Formula; Symmetry; Case; Theory; Remark; Result
a-Ga2O3; -; "Ga atom (bonded to 4 O; 3.81 Å from the defect) at an O vacancy holding one H (charge +1; as H on metal; the missing O was bonded to 3 Ga; nearest metals Ga at 1.9 Å, Ga at 2.0 Å, Ga at 2.4 Å, Ga at 2.8 Å and Ga at 3.6 Å)"; LAK on r2SCAN geometries; "such values missed their lab check; a learned potential made the glass"; ⁷¹Ga quadrupole coupling constant (C_Q) 28.2 MHz
a shorted capacitor of wurtzite AlN (0001) between Ti-ended TiN(111) electrodes; -; 8 cation planes thick, rock-salt TiN strained to fit the film, abrupt single-domain model, with 1/3 N removed for each outermost cation at its top interface, polarized away from the top interface; spin-polarized r2SCAN+rVV10 on geometries relaxed without spin; "not checked against measurements; includes any change in the interface's reconstruction"; energy change from the stoichiometric interface (relative to N2 at 0 K, uncorrected) 4.13 eV per N removed
wurtzite AlN; P63mc, No. 186; Al(N), net spin 1 μB at charge -1 and 0 μB at charge -2; DD-r2SCAN; such barriers missed their lab check, and real ones can be far lower; "classical activation energy for electron capture at charge -1, from the CC diagram 0.18 eV; Marcus barrier for electron capture in charge state -1 0.16 eV"
a-GaZnO (Ga:Zn = 1:1); -; "Ga atom (bonded to 4 O; 3.70 Å from the defect) at interstitial H (charge -1; as H on metal; nearest metals Zn at 1.6 Å, Zn at 1.7 Å, Ga at 3.2 Å, Ga at 3.2 Å and Ga at 3.5 Å)"; LAK on r2SCAN geometries; "such values missed their lab check; a learned potential made the glass; usually not the lowest form at this charge; includes a lasting rearrangement of the glass"; ⁷¹Ga quadrupole coupling constant (C_Q) 5.8 MHz
amorphous Si40C44H60 (SiC:H, [H] = 42 at.%); -; reaction Si-Si + H2S → Si-SH + H-Si of one molecule with one Si-Si bond, lowest found in a search over such bonds; rev-vdW-DF2 on r2SCAN+rVV10 geometries; "the same calculation in r2SCAN+rVV10 missed its lab check on reaction energies; the glass is a bond-switching model"; energy of the product minus that of the free molecule plus the empty glass 0.04 eV
hydroxylated m-ZrO2(-111) slab carrying 4.5 bridging OH groups per square nanometre; -; reaction O-H* + Zr(MeCp)2Me(OMe) → O-Zr(MeCp)2(OMe)* + CH4 (first ligand exchange), 1.33 nm² cell; r2SCAN+rVV10; "not checked against measurements; includes a rearrangement of the surface"; energy change on reactant adsorption (adsorbed minus separated) -1.80 eV
PtF2(ads) → PtF(ads) + F(ads) on the Pt(111) surface; -; -; harmonic transition-state theory on optB88-vdW//rev-vdW-DF2; the same calculation in rev-vdW-DF2 missed its lab check on barriers; "log10 k_fwd (s⁻¹) at 200 °C 10.1; log10 k_fwd (s⁻¹) at 300 °C 10.7; log10 k_fwd (s⁻¹) at 400 °C 11.1; log10 of the reverse rate constant in s⁻¹ at 300 °C, per site at unit coverages 9.9"
clean RuO2(110); -; ordered monolayer of the carboxylic acid C13H26O2 (R-COOH → RCOO* + H*, R = dodecyl, H* on a surface anion), 5.1 molecules per nm², 2 per cell; r2SCAN+rVV10 on rev-vdW-DF2 geometries; "this kind of calculation missed its lab check; r2SCAN+rVV10's magnetism here may be an artefact; such changes were mostly too negative; not every molecule is bonded to the surface; protons moved, so the layer isn't quite the equation's product; without spin, though the layer may be magnetic"; overlayer-induced change in work function ΔW -1.21 eV